* Zn adatom on Cu(100), non-reacted adsorption configuration: DFT (PBEsol) (remark: the same calculation in r2SCAN+rVV10 missed its lab check) energy required to remove the adatom from the surface to vacuum as a free atom 1.63 eV
* hydroxylated (1̄11) face of monoclinic-phase HfO₂ bearing 2.3 terminal and 2.3 bridging OH groups per square nanometer, surface O atom (bonded to 2 Hf, and to Sn of the adsorbate; 0.6 Å below the adsorbate-free surface's top heavy atom) beside the adsorbed product of the step O-H* + O-Sn(NMe2)3* → (O)2Sn(NMe2)2* + HNMe2 (earlier: Sn(NMe2)4 binds at O-H and loses NMe2 as HNMe2), θ = 0.76 nm⁻²: r2SCAN+rVV10 (remark: the product may have lower forms) minimum O–Hf bond length 2.16 Å, max. O-Hf bond distance 2.17 Å, bond length between surface O and adsorbate Sn 2.01 Å
* monoclinic zirconium dioxide, silver on the zirconium site (AgZr), μ_tot(q = 0) = 1 μB, μ_tot(q = -1) = 0 μB: r2SCAN meta-GGA (remark: one charge is never the lowest (negative U); the same atoms are lower as another defect; such values missed their lab check) 1D effective phonon energy ħΩ, charge 0, 0/-1 CCD 32 meV, Franck–Condon energy EFC in final charge state -1, from the ground-state geometry of initial charge state 0 1.28 eV, Huang–Rhys factor in charge state -1, starting from the geometry of charge state 0 31, 1D effective phonon energy ħΩ, charge -1, 0/-1 CCD 36 meV, emission linewidth at 0 K for electron capture by the 0 charge state 0.59 eV
* α-cristobalite SiO₂(101) surface with 4.9 OCH₃ groups per nm², C atom (in C2H6Ga; bonded to 3 H and Ga; one of 2 alike) of reacted GaMe3 (split into C2H6Ga (on O) and C2H6 (with CH3 from the slab, with no bond to the surface)), θ = 0.61 nm⁻²: r2SCAN+rVV10 (remark: other products may be lower) bonded C–H distance 1.09 Å, bonded C–Ga distance 1.95 Å, Δz above the uppermost heavy atom of the adsorbate-free surface 0.6 Å